DFT results

H2Se on clean Si(100)-p(2×2) with buckled dimers, coverage 0.85 per nm², reacted: split into SeH (on Si) and H (on Si), 1 Se-H bond opened by r2SCAN+rVV10 => minimum Se-Si distance between adsorbate Se and surface Si 2.30 angstrom, minimum H-Si distance between adsorbate H and surface Si 1.49 angstrom